Relaxed structures from a DFT study of interstitial O at the C core of the basal 90° Shockley partial in SiC (P63mc)

They can include metastable forms and reference structures, such as a clean host or a free molecule. Learned potentials proposed many of the starting structures, and made any amorphous part.

The defect in the dipole's cell (C448OSi448, charge -2), relaxed in r2SCAN:
897
Lattice="19.5304 -20.1947 -1.4829 17.7455 20.1947 1.5496 0 0 12.3107" pbc="T T T"
C 19.099 -17.97 0.018
Si 20.888 -17.344 0.015
C 15.689 -15.424 0.026
C 20.98 -15.45 0.025
Si 17.458 -14.803 0.028
Si 22.768 -14.821 0.028
C 17.499 -12.909 0.034
C 22.813 -12.917 0.039
Si 15.733 -12.28 0.033
Si 21.038 -12.283 0.037
C 10.427 -10.416 0.031
C 15.736 -10.4 0.039
C 21.051 -10.39 0.044
Si 13.962 -9.786 0.038
Si 19.271 -9.759 0.043
Si 24.618 -9.74 0.049
C 8.648 -7.946 0.016
C 13.944 -7.907 0.046
C 19.251 -7.864 0.049
Si 10.421 -7.351 0.039
Si 15.699 -7.264 0.049
Si 6.93 -4.84 -0.01
Si 28.18 -4.552 0.05
C 7.003 -2.971 -0.041
C 33.74 -2.813 0.039
C 28.171 -2.586 0.041
Si 10.375 -2.41 0.04
Si 5.322 -2.264 -0.047
Si 31.967 -2.142 0.036
C 10.028 -0.576 -0.011
Si 7.333 0.246 0.05
Si 26.386 -12.309 0.052
C 26.398 -10.394 0.053
C 24.616 -7.827 0.052
C 29.971 -7.823 0.056
Si 21.023 -7.227 0.051
Si 26.4 -7.165 0.055
C 10.416 -5.497 0.052
C 15.651 -5.381 0.06
C 20.969 -5.339 0.057
C 26.384 -5.25 0.058
C 31.813 -5.318 0.051
Si 12.156 -4.832 0.052
Si 17.399 -4.73 0.06
Si 22.74 -4.686 0.059
C 12.125 -2.96 0.071
C 17.286 -2.839 0.069
C 22.616 -2.798 0.065
Si 15.496 -2.225 0.078
Si 20.795 -2.183 0.065
Si 26.208 -2.05 0.067
C 15.27 -0.339 0.099
C 20.557 -0.302 0.069
C 25.779 -0.223 0.101
Si 13.451 0.268 0.119
Si 18.765 0.321 0.072
Si 24.022 0.361 0.077
Si 7.77 -7.34 1.549
C 7.78 -5.474 1.54
C 4.42 -2.874 1.501
Si 7.819 -2.419 1.501
Si 2.692 -2.218 1.502
C 2.877 -0.319 1.484
C 29.661 -0.184 1.528
Si 4.661 0.303 1.468
C 4.898 2.191 1.496
Si 6.724 2.806 1.508
C 6.801 4.695 1.528
Si 10.426 10.444 1.544
C 15.798 12.308 1.544
C 21.098 12.284 1.55
Si 17.582 12.931 1.544
Si 12.239 12.98 1.54
C 17.643 14.823 1.534
C 22.905 14.765 1.539
Si 14.096 15.488 1.532
Si 19.431 15.451 1.531
C 19.551 17.349 1.513
Si 17.804 17.995 1.516
Si 18.237 -17.334 1.56
C 23.646 -15.462 1.568
C 18.327 -15.441 1.566
Si 14.827 -14.781 1.566
Si 20.104 -14.811 1.567
C 14.856 -12.895 1.571
C 20.15 -12.912 1.575
C 25.482 -12.934 1.589
Si 13.087 -12.278 1.57
Si 18.38 -12.284 1.574
Si 23.707 -12.285 1.581
C 13.086 -10.408 1.574
C 18.388 -10.395 1.58
C 23.723 -10.384 1.586
Si 11.311 -9.808 1.571
Si 16.612 -9.768 1.579
Si 21.94 -9.749 1.584
Si 27.29 -9.739 1.593
C 11.302 -7.943 1.575
C 16.59 -7.879 1.586
C 21.928 -7.849 1.589
C 27.296 -7.814 1.594
Si 13.056 -7.303 1.584
Si 18.354 -7.243 1.589
Si 23.708 -7.202 1.592
Si 29.078 -7.158 1.594
C 13.023 -5.43 1.598
C 18.298 -5.357 1.597
C 23.665 -5.309 1.596
C 29.093 -5.229 1.59
Si 9.536 -4.872 1.574
Si 14.756 -4.756 1.598
Si 20.057 -4.711 1.597
Si 30.924 -4.651 1.588
Si 25.447 -4.632 1.598
C 9.538 -2.986 1.595
C 14.654 -2.862 1.613
C 19.934 -2.821 1.604
C 31.005 -2.758 1.579
C 25.344 -2.744 1.605
Si 12.865 -2.271 1.618
Si 18.131 -2.201 1.607
Si 34.666 -2.185 1.576
Si 23.486 -2.145 1.604
Si 29.21 -2.022 1.571
O 7.715 -0.578 1.56
C 12.508 -0.394 1.648
C 17.913 -0.316 1.614
C 23.182 -0.277 1.614
C 34.885 -0.292 1.564
Si 16.107 0.305 1.626
Si 21.405 0.337 1.606
Si 36.674 0.332 1.562
Si 31.418 0.381 1.554
C 10.472 2.073 1.595
C 15.932 2.2 1.603
C 21.239 2.232 1.595
C 31.59 2.275 1.567
C 26.424 2.384 1.594
Si 12.287 2.753 1.597
Si 17.697 2.836 1.596
Si 22.986 2.871 1.594
Si 33.353 2.879 1.57
Si 28.161 3.004 1.57
C 12.223 4.66 1.576
C 17.609 4.726 1.582
C 22.916 4.762 1.584
C 28.176 4.866 1.574
Si 8.619 5.283 1.553
Si 14.013 5.325 1.577
Si 19.378 5.364 1.581
Si 24.666 5.422 1.583
Si 29.943 5.442 1.575
C 8.632 7.216 1.55
C 13.985 7.235 1.566
C 19.336 7.259 1.572
C 24.64 7.3 1.577
C 29.952 7.318 1.58
Si 12.198 7.862 1.56
Si 17.557 7.878 1.568
Si 22.87 7.892 1.574
Si 28.176 7.915 1.578
C 12.203 9.775 1.551
C 17.548 9.77 1.558
C 22.856 9.769 1.566
Si 15.774 10.407 1.554
Si 21.089 10.396 1.56
Si 26.397 10.381 1.572
Si 22.87 12.889 1.551
Si 10.588 0.165 1.653
Si 26.641 0.512 1.652
C 6.982 -2.974 3.045
Si 5.284 -2.264 3.047
C 5.457 -0.352 3.022
Si 7.223 0.223 3.002
Si 2.034 0.322 3.034
C 7.619 2.084 3.014
C 2.222 2.215 3.04
Si 4.024 2.838 3.04
C 19.097 -17.97 3.1
Si 20.886 -17.343 3.1
C 15.689 -15.424 3.104
C 20.978 -15.448 3.106
Si 17.457 -14.803 3.106
Si 22.766 -14.819 3.11
C 17.499 -12.908 3.112
C 22.811 -12.916 3.118
Si 15.733 -12.28 3.111
Si 21.037 -12.282 3.116
Si 26.386 -12.305 3.131
C 10.426 -10.416 3.107
C 15.735 -10.399 3.116
C 21.051 -10.389 3.121
C 26.398 -10.391 3.131
Si 13.961 -9.784 3.114
Si 19.271 -9.759 3.12
Si 24.618 -9.739 3.127
C 8.646 -7.944 3.091
C 13.943 -7.904 3.121
C 19.252 -7.864 3.126
C 24.616 -7.826 3.13
C 29.971 -7.822 3.134
Si 10.416 -7.343 3.105
Si 15.698 -7.262 3.125
Si 21.024 -7.227 3.128
Si 26.4 -7.165 3.133
C 10.403 -5.481 3.113
C 15.647 -5.378 3.134
C 20.97 -5.339 3.134
C 26.385 -5.25 3.135
C 31.813 -5.317 3.128
Si 6.924 -4.854 3.073
Si 12.138 -4.814 3.133
Si 17.395 -4.728 3.135
Si 22.74 -4.685 3.136
Si 28.18 -4.552 3.127
C 17.276 -2.836 3.143
C 22.617 -2.797 3.142
C 33.741 -2.813 3.118
C 28.171 -2.586 3.119
Si 15.48 -2.221 3.149
Si 20.796 -2.183 3.141
Si 26.209 -2.05 3.144
Si 31.967 -2.142 3.114
C 20.558 -0.302 3.145
C 32.258 -0.262 3.096
Si 18.767 0.322 3.145
Si 34.036 0.346 3.104
Si 28.795 0.531 3.055
C 13.225 2.161 3.142
C 18.598 2.216 3.135
C 34.207 2.239 3.108
C 23.855 2.259 3.134
C 29.006 2.399 3.104
Si 9.521 2.666 3.117
Si 15.008 2.81 3.135
Si 20.354 2.851 3.132
Si 30.758 2.933 3.107
Si 25.57 2.95 3.132
C 9.509 4.608 3.104
C 14.926 4.705 3.119
C 20.271 4.74 3.122
C 25.542 4.826 3.123
C 30.812 4.815 3.113
Si 11.309 5.286 3.111
Si 5.915 5.352 3.062
Si 16.704 5.35 3.118
Si 22.031 5.379 3.121
Si 27.299 5.456 3.114
C 11.303 7.213 3.099
C 16.666 7.25 3.107
C 21.993 7.269 3.113
C 27.292 7.324 3.116
Si 9.526 7.867 3.09
Si 14.881 7.871 3.103
Si 20.219 7.882 3.109
Si 25.519 7.908 3.115
C 9.534 9.789 3.083
C 14.879 9.77 3.093
C 20.205 9.768 3.1
C 25.51 9.775 3.11
Si 13.102 10.418 3.088
Si 18.436 10.402 3.095
Si 23.739 10.388 3.103
C 13.125 12.327 3.08
C 18.455 12.299 3.085
C 23.741 12.267 3.094
Si 14.916 12.945 3.081
Si 20.231 12.917 3.086
C 14.975 14.839 3.073
C 20.284 14.807 3.075
Si 22.063 15.419 3.072
Si 16.774 15.465 3.071
C 16.895 17.361 3.059
C 12.069 -2.926 3.155
Si 10.303 -2.38 3.188
C 15.224 -0.336 3.157
C 25.781 -0.223 3.179
Si 13.377 0.265 3.182
Si 24.023 0.361 3.154
C 9.829 -0.55 3.41
C 8.253 -0.562 4.223
Si 18.236 -17.333 4.639
C 23.649 -15.463 4.647
C 18.326 -15.44 4.644
Si 14.827 -14.781 4.643
Si 20.104 -14.809 4.646
C 14.855 -12.895 4.648
Si 13.086 -12.278 4.647
Si 11.309 -9.806 4.645
C 11.298 -7.938 4.645
Si 7.766 -7.347 4.628
C 7.778 -5.486 4.618
C 4.418 -2.881 4.59
Si 7.88 -2.393 4.566
Si 2.692 -2.217 4.59
Si 29.209 -2.022 4.648
C 2.874 -0.318 4.577
C 34.884 -0.292 4.646
C 29.66 -0.184 4.605
Si 4.663 0.305 4.567
Si 36.672 0.332 4.649
Si 31.417 0.381 4.631
C 4.904 2.194 4.574
C 31.59 2.275 4.644
Si 6.742 2.785 4.573
Si 33.353 2.878 4.648
Si 28.161 3.004 4.647
C 6.806 4.686 4.593
Si 8.619 5.287 4.633
C 8.631 7.219 4.628
C 13.987 7.237 4.643
C 19.336 7.259 4.649
Si 12.2 7.864 4.637
Si 17.557 7.878 4.645
C 12.203 9.777 4.627
C 17.548 9.77 4.635
C 22.855 9.769 4.643
Si 10.427 10.444 4.622
Si 15.774 10.407 4.631
Si 21.088 10.396 4.638
Si 26.396 10.382 4.648
C 15.797 12.308 4.622
C 21.097 12.284 4.627
Si 17.581 12.931 4.622
Si 22.869 12.886 4.63
Si 12.239 12.98 4.618
C 17.641 14.823 4.613
C 22.901 14.765 4.619
Si 19.428 15.45 4.612
Si 14.096 15.488 4.61
C 19.545 17.348 4.599
Si 17.799 17.994 4.599
C 17.988 19.89 4.588
C 20.15 -12.911 4.653
C 25.485 -12.938 4.664
Si 18.38 -12.283 4.652
Si 23.709 -12.287 4.659
C 13.085 -10.407 4.65
C 18.388 -10.395 4.657
C 23.724 -10.385 4.664
Si 16.612 -9.768 4.656
Si 21.941 -9.75 4.662
Si 27.29 -9.738 4.672
C 16.591 -7.878 4.661
C 21.928 -7.849 4.666
C 27.295 -7.814 4.672
Si 13.054 -7.301 4.657
Si 18.354 -7.243 4.665
Si 23.708 -7.202 4.669
Si 29.078 -7.157 4.672
C 13.019 -5.426 4.667
C 18.298 -5.357 4.671
C 23.665 -5.309 4.674
C 29.093 -5.229 4.668
Si 9.543 -4.909 4.666
Si 14.755 -4.755 4.673
Si 20.058 -4.711 4.673
Si 30.924 -4.651 4.666
Si 25.447 -4.632 4.676
C 9.557 -3.075 4.707
C 14.651 -2.862 4.686
C 19.934 -2.821 4.678
C 31.005 -2.758 4.657
C 25.344 -2.744 4.683
Si 12.865 -2.265 4.703
Si 18.131 -2.201 4.678
Si 34.666 -2.184 4.656
Si 23.486 -2.145 4.681
C 17.909 -0.316 4.679
C 23.182 -0.277 4.69
Si 16.1 0.306 4.685
Si 21.406 0.338 4.682
Si 26.641 0.512 4.732
C 10.492 2.085 4.684
C 15.93 2.2 4.673
C 21.24 2.232 4.672
C 26.424 2.384 4.672
Si 12.295 2.763 4.677
Si 17.697 2.836 4.67
Si 22.986 2.872 4.672
C 12.229 4.668 4.654
C 17.609 4.726 4.658
C 22.916 4.762 4.662
C 28.176 4.865 4.651
Si 14.015 5.329 4.654
Si 19.378 5.364 4.658
Si 24.666 5.422 4.66
Si 29.943 5.442 4.653
C 24.64 7.3 4.654
C 29.951 7.318 4.657
Si 22.87 7.892 4.651
Si 28.176 7.915 4.655
C 12.553 -0.383 4.757
Si 10.673 0.185 4.865
Si 7.473 0.221 5.872
C 5.602 -0.353 6.03
C 7.016 -2.971 6.12
Si 5.333 -2.254 6.112
Si 2.048 0.324 6.122
Si 28.794 0.531 6.132
C 7.671 2.118 6.078
C 2.228 2.217 6.12
Si 4.036 2.837 6.119
Si 5.921 5.345 6.137
C 16.895 17.361 6.142
C 19.099 -17.968 6.177
Si 20.889 -17.341 6.176
C 15.688 -15.424 6.181
C 20.98 -15.447 6.184
Si 17.457 -14.802 6.183
Si 22.77 -14.82 6.187
C 17.498 -12.908 6.189
C 22.813 -12.917 6.196
Si 15.733 -12.28 6.188
Si 21.038 -12.283 6.194
Si 26.387 -12.309 6.209
C 10.427 -10.416 6.183
C 15.736 -10.399 6.193
C 21.052 -10.389 6.199
C 26.398 -10.393 6.209
Si 13.961 -9.785 6.19
Si 19.271 -9.759 6.198
Si 24.619 -9.74 6.205
C 8.646 -7.947 6.171
C 13.943 -7.907 6.193
C 19.251 -7.864 6.203
C 24.616 -7.827 6.208
C 29.971 -7.822 6.212
Si 10.421 -7.357 6.188
Si 15.698 -7.264 6.2
Si 21.024 -7.227 6.206
Si 26.4 -7.164 6.211
C 10.414 -5.507 6.199
C 15.651 -5.381 6.207
C 20.969 -5.339 6.211
C 26.384 -5.25 6.213
C 31.813 -5.317 6.206
Si 6.937 -4.845 6.152
Si 12.145 -4.826 6.213
Si 17.398 -4.73 6.21
Si 22.74 -4.686 6.213
Si 28.18 -4.552 6.205
C 12.094 -2.941 6.237
C 17.286 -2.838 6.216
C 22.617 -2.798 6.219
C 33.739 -2.813 6.197
C 28.171 -2.586 6.196
Si 15.496 -2.223 6.22
Si 20.796 -2.183 6.216
Si 26.208 -2.05 6.222
Si 31.966 -2.142 6.193
C 15.268 -0.336 6.229
C 20.558 -0.302 6.218
C 32.256 -0.262 6.174
Si 18.767 0.322 6.216
Si 34.034 0.347 6.184
Si 24.022 0.361 6.232
C 13.245 2.167 6.218
C 18.598 2.216 6.21
C 34.205 2.24 6.187
C 23.854 2.259 6.212
C 29.006 2.398 6.181
Si 9.545 2.694 6.196
Si 15.019 2.817 6.211
Si 20.354 2.85 6.209
Si 30.757 2.933 6.184
Si 25.57 2.95 6.21
C 9.523 4.628 6.183
C 14.932 4.71 6.196
C 20.271 4.74 6.199
C 25.542 4.826 6.2
C 30.812 4.815 6.191
Si 11.318 5.298 6.189
Si 16.708 5.353 6.195
Si 22.031 5.379 6.198
Si 27.299 5.455 6.192
C 11.307 7.22 6.177
C 16.668 7.252 6.185
C 21.993 7.269 6.19
C 27.292 7.324 6.193
Si 9.528 7.87 6.167
Si 14.883 7.873 6.181
Si 20.219 7.882 6.187
Si 25.519 7.908 6.192
C 9.535 9.791 6.161
C 14.879 9.772 6.171
C 20.205 9.768 6.178
C 25.51 9.775 6.187
Si 13.102 10.419 6.166
Si 18.436 10.403 6.173
Si 23.738 10.386 6.181
C 13.125 12.328 6.158
C 18.455 12.298 6.163
C 23.738 12.262 6.171
Si 14.916 12.946 6.159
Si 20.231 12.916 6.165
C 14.975 14.839 6.151
C 20.284 14.806 6.154
Si 22.062 15.417 6.157
Si 16.774 15.465 6.151
Si 10.332 -2.406 6.272
C 25.779 -0.223 6.257
Si 13.45 0.271 6.257
C 9.923 -0.568 6.514
C 8.35 -0.546 7.235
C 2.943 -0.316 7.641
Si 4.779 0.296 7.612
C 4.935 2.189 7.642
Si 6.77 2.784 7.636
Si 18.235 -17.332 7.715
C 23.655 -15.469 7.721
C 18.326 -15.439 7.721
Si 14.827 -14.781 7.721
Si 20.104 -14.809 7.722
C 14.856 -12.895 7.726
C 20.15 -12.911 7.73
C 25.488 -12.946 7.744
Si 13.088 -12.279 7.725
Si 18.38 -12.283 7.73
Si 23.711 -12.29 7.737
C 13.088 -10.41 7.728
C 18.388 -10.395 7.735
C 23.725 -10.387 7.742
Si 11.312 -9.813 7.724
Si 16.612 -9.768 7.733
Si 21.942 -9.751 7.739
Si 27.29 -9.738 7.749
C 11.304 -7.951 7.725
C 16.59 -7.879 7.738
C 21.928 -7.85 7.744
C 27.295 -7.814 7.749
Si 7.767 -7.343 7.708
Si 13.059 -7.31 7.732
Si 18.354 -7.244 7.742
Si 23.708 -7.202 7.747
Si 29.078 -7.157 7.75
C 7.782 -5.485 7.7
C 13.033 -5.441 7.74
C 18.299 -5.358 7.748
C 29.092 -5.229 7.745
Si 9.55 -4.918 7.745
Si 14.765 -4.762 7.749
Si 30.923 -4.65 7.744
C 4.446 -2.868 7.662
C 31.004 -2.758 7.735
Si 7.916 -2.371 7.653
Si 2.719 -2.213 7.662
Si 34.666 -2.184 7.734
Si 29.208 -2.022 7.726
C 34.884 -0.291 7.724
C 29.658 -0.184 7.683
Si 36.674 0.334 7.726
Si 31.415 0.381 7.709
C 21.238 2.231 7.75
C 31.588 2.275 7.722
C 26.423 2.384 7.75
Si 17.701 2.837 7.748
Si 22.985 2.871 7.749
Si 33.352 2.879 7.726
Si 28.161 3.003 7.725
C 6.816 4.687 7.667
C 12.239 4.675 7.731
C 17.612 4.728 7.736
C 22.916 4.761 7.739
C 28.176 4.865 7.729
Si 8.627 5.293 7.71
Si 14.022 5.334 7.732
Si 19.379 5.365 7.736
Si 24.666 5.421 7.738
Si 29.943 5.442 7.73
C 8.634 7.223 7.706
C 13.99 7.241 7.721
C 19.337 7.259 7.727
C 24.64 7.299 7.732
C 29.952 7.317 7.734
Si 12.203 7.868 7.715
Si 17.558 7.88 7.723
Si 22.869 7.891 7.729
Si 28.176 7.915 7.732
C 12.204 9.779 7.706
C 17.548 9.771 7.714
C 22.855 9.768 7.721
Si 10.427 10.445 7.7
Si 15.774 10.408 7.709
Si 21.089 10.396 7.716
Si 26.396 10.38 7.727
C 15.798 12.309 7.7
C 21.099 12.285 7.705
Si 17.582 12.931 7.7
Si 22.872 12.888 7.709
Si 12.239 12.98 7.696
C 17.643 14.823 7.692
C 22.91 14.767 7.697
Si 14.096 15.488 7.689
Si 19.431 15.45 7.693
C 19.549 17.348 7.682
Si 17.804 17.995 7.681
C 17.996 19.892 7.673
C 23.665 -5.309 7.751
Si 20.059 -4.712 7.75
Si 25.446 -4.632 7.754
C 9.581 -3.089 7.786
C 14.682 -2.87 7.758
C 19.938 -2.822 7.755
C 25.343 -2.744 7.76
Si 12.907 -2.277 7.774
Si 18.137 -2.203 7.755
Si 23.484 -2.146 7.759
C 12.655 -0.388 7.813
C 17.926 -0.318 7.756
C 23.179 -0.277 7.768
Si 16.129 0.306 7.76
Si 21.402 0.337 7.76
Si 26.639 0.512 7.81
C 10.522 2.083 7.753
C 15.938 2.201 7.751
Si 12.312 2.772 7.753
Si 10.82 0.172 7.912
Si 7.597 0.244 8.904
C 5.685 -0.351 9.125
Si 20.891 -17.343 9.246
C 8.648 -7.95 9.248
Si 6.945 -4.824 9.235
C 7.04 -2.954 9.221
Si 5.368 -2.25 9.19
Si 2.072 0.322 9.179
Si 28.793 0.531 9.211
C 7.69 2.133 9.162
C 2.237 2.216 9.191
Si 4.049 2.829 9.184
Si 5.929 5.331 9.215
Si 9.529 7.87 9.246
C 9.535 9.791 9.239
C 14.88 9.773 9.249
Si 13.102 10.419 9.244
C 13.125 12.328 9.236
C 18.457 12.3 9.241
C 23.74 12.262 9.25
Si 14.917 12.946 9.237
Si 20.235 12.919 9.242
C 14.975 14.839 9.229
C 20.292 14.809 9.231
Si 22.075 15.427 9.233
Si 16.774 15.465 9.228
C 16.894 17.361 9.219
C 19.1 -17.969 9.251
C 15.689 -15.424 9.259
C 20.981 -15.449 9.258
Si 17.457 -14.802 9.261
Si 22.77 -14.823 9.26
C 17.499 -12.908 9.267
C 22.813 -12.919 9.272
Si 15.733 -12.28 9.266
Si 21.039 -12.283 9.271
Si 26.388 -12.309 9.285
C 10.428 -10.417 9.263
C 15.736 -10.4 9.271
C 21.052 -10.39 9.277
C 26.398 -10.394 9.286
Si 13.962 -9.787 9.269
Si 19.271 -9.76 9.275
Si 24.619 -9.741 9.282
C 13.944 -7.909 9.274
C 19.251 -7.865 9.281
C 24.616 -7.827 9.285
C 29.971 -7.822 9.29
Si 10.425 -7.364 9.264
Si 15.699 -7.266 9.279
Si 21.023 -7.228 9.284
Si 26.4 -7.165 9.288
C 10.428 -5.521 9.274
C 15.654 -5.384 9.287
C 20.969 -5.339 9.289
C 26.384 -5.25 9.291
C 31.813 -5.317 9.284
Si 12.166 -4.845 9.286
Si 17.401 -4.732 9.289
Si 22.74 -4.686 9.292
Si 28.18 -4.552 9.283
C 12.154 -2.98 9.302
C 17.295 -2.841 9.296
C 22.616 -2.798 9.297
C 33.739 -2.813 9.274
C 28.17 -2.586 9.274
Si 10.405 -2.438 9.32
Si 15.51 -2.227 9.299
Si 20.796 -2.184 9.296
Si 26.207 -2.05 9.3
Si 31.966 -2.142 9.27
C 15.307 -0.339 9.305
C 20.557 -0.303 9.3
C 32.255 -0.262 9.251
C 25.777 -0.223 9.334
Si 13.51 0.273 9.322
Si 18.766 0.32 9.3
Si 34.033 0.347 9.26
Si 24.02 0.361 9.31
C 13.257 2.169 9.296
C 18.597 2.215 9.29
C 34.205 2.241 9.264
C 23.853 2.259 9.29
C 29.005 2.398 9.259
Si 9.565 2.693 9.263
Si 15.026 2.82 9.29
Si 20.354 2.85 9.288
Si 30.757 2.933 9.262
Si 25.569 2.95 9.288
C 9.532 4.63 9.256
C 14.936 4.713 9.274
C 20.271 4.739 9.277
C 25.542 4.826 9.278
C 30.811 4.815 9.268
Si 11.322 5.301 9.264
Si 16.711 5.355 9.273
Si 22.031 5.379 9.277
Si 27.299 5.456 9.27
C 11.309 7.223 9.254
C 16.67 7.253 9.263
C 21.993 7.269 9.268
C 27.292 7.324 9.271
Si 14.884 7.875 9.259
Si 20.22 7.883 9.265
Si 25.519 7.907 9.27
C 20.206 9.769 9.256
C 25.51 9.773 9.265
Si 18.438 10.404 9.251
Si 23.738 10.386 9.259
C 10.169 -0.61 9.459
C 8.725 -0.609 9.999
C 4.439 -2.868 10.728
Si 2.713 -2.213 10.731
C 2.938 -0.317 10.707
Si 4.767 0.296 10.67
C 4.931 2.183 10.719
Si 6.768 2.747 10.722
C 19.555 17.349 10.75
C 18.011 19.892 10.74
Si 18.237 -17.334 10.791
C 23.651 -15.468 10.797
C 18.327 -15.441 10.798
Si 14.827 -14.781 10.799
Si 20.104 -14.811 10.799
C 14.856 -12.895 10.804
C 20.15 -12.912 10.808
C 25.486 -12.943 10.818
Si 13.087 -12.279 10.803
Si 18.38 -12.283 10.807
Si 23.71 -12.289 10.813
C 13.087 -10.409 10.807
C 18.388 -10.395 10.813
C 23.725 -10.386 10.819
Si 11.311 -9.81 10.805
Si 16.612 -9.768 10.812
Si 21.941 -9.751 10.817
Si 27.29 -9.739 10.826
C 11.303 -7.945 10.81
C 16.59 -7.879 10.819
C 21.928 -7.85 10.822
C 27.295 -7.815 10.827
Si 7.768 -7.343 10.783
Si 13.06 -7.311 10.816
Si 18.353 -7.244 10.821
Si 23.708 -7.202 10.825
Si 29.078 -7.158 10.827
C 7.785 -5.486 10.777
C 13.035 -5.444 10.828
C 18.298 -5.358 10.829
C 23.665 -5.309 10.829
C 29.092 -5.229 10.823
Si 9.556 -4.922 10.809
Si 14.768 -4.764 10.829
Si 20.058 -4.712 10.83
Si 30.923 -4.65 10.821
Si 25.446 -4.632 10.831
C 9.629 -3.116 10.833
C 14.691 -2.874 10.842
C 19.936 -2.822 10.836
C 31.004 -2.758 10.812
C 25.343 -2.744 10.838
Si 8.014 -2.286 10.75
Si 12.92 -2.285 10.844
Si 18.134 -2.203 10.839
Si 34.667 -2.184 10.809
Si 23.484 -2.146 10.837
Si 29.209 -2.022 10.804
C 17.92 -0.319 10.845
C 23.179 -0.277 10.847
C 34.887 -0.291 10.797
C 29.658 -0.184 10.761
Si 21.403 0.337 10.84
Si 36.677 0.333 10.794
Si 31.416 0.381 10.787
C 10.53 2.083 10.823
C 15.934 2.199 10.836
C 21.238 2.231 10.828
C 31.589 2.276 10.8
C 26.423 2.384 10.828
Si 12.316 2.78 10.828
Si 17.699 2.836 10.829
Si 22.985 2.871 10.827
Si 33.352 2.879 10.803
Si 28.161 3.004 10.803
C 6.821 4.663 10.756
C 12.24 4.678 10.809
C 17.611 4.727 10.815
C 22.916 4.761 10.817
C 28.176 4.865 10.807
Si 8.626 5.284 10.784
Si 14.023 5.335 10.81
Si 19.379 5.364 10.814
Si 24.666 5.421 10.816
Si 29.943 5.441 10.808
C 8.633 7.217 10.783
C 13.99 7.241 10.799
C 19.336 7.259 10.805
C 24.641 7.299 10.81
C 29.952 7.317 10.813
Si 12.202 7.866 10.793
Si 17.558 7.879 10.801
Si 22.87 7.891 10.807
Si 28.177 7.914 10.811
C 12.204 9.778 10.784
C 17.548 9.771 10.791
C 22.856 9.768 10.799
Si 10.427 10.445 10.778
Si 15.774 10.408 10.787
Si 21.09 10.397 10.793
Si 26.396 10.379 10.804
C 15.799 12.309 10.777
C 21.101 12.286 10.783
Si 17.583 12.932 10.778
Si 22.874 12.892 10.785
Si 12.239 12.98 10.774
C 17.644 14.824 10.768
C 22.916 14.77 10.774
Si 14.096 15.488 10.766
Si 19.434 15.452 10.766
Si 17.809 17.996 10.752
C 12.731 -0.39 10.871
Si 10.949 0.194 10.889
Si 16.118 0.304 10.855
Si 26.639 0.512 10.885
C 8.644 -0.61 11.537
C 5.549 -0.351 12.238
Si 2.054 0.322 12.247
C 32.257 -0.262 12.328
Si 34.036 0.347 12.335
Si 28.794 0.531 12.29
C 7.636 2.108 12.322
C 2.23 2.214 12.265
C 34.206 2.24 12.341
C 29.006 2.399 12.337
Si 9.54 2.671 12.341
Si 4.037 2.831 12.259
Si 30.757 2.933 12.34
C 9.518 4.612 12.332
C 30.812 4.815 12.346
Si 5.924 5.337 12.288
Si 11.314 5.291 12.342
Si 27.299 5.456 12.347
C 11.305 7.216 12.332
C 16.667 7.251 12.341
C 21.993 7.269 12.346
C 27.292 7.324 12.349
Si 9.527 7.867 12.322
Si 14.882 7.872 12.338
Si 20.22 7.882 12.343
Si 25.519 7.907 12.348
C 9.534 9.789 12.316
C 14.879 9.771 12.327
C 20.206 9.768 12.333
C 25.51 9.774 12.344
Si 13.102 10.418 12.322
Si 18.437 10.403 12.329
Si 23.739 10.386 12.336
C 13.125 12.327 12.314
C 18.457 12.3 12.318
C 23.74 12.263 12.327
Si 14.917 12.946 12.314
Si 20.234 12.919 12.319
C 14.975 14.839 12.306
C 20.289 14.809 12.307
Si 22.071 15.425 12.303
Si 16.775 15.465 12.304
C 16.896 17.361 12.292
C 13.24 2.164 12.382
C 18.597 2.215 12.37
C 23.854 2.259 12.368
Si 15.017 2.814 12.372
Si 20.354 2.85 12.366
Si 25.57 2.95 12.366
C 14.931 4.708 12.353
C 20.271 4.739 12.355
C 25.542 4.826 12.356
Si 16.707 5.352 12.352
Si 22.031 5.379 12.355
C 18.001 19.891 13.812
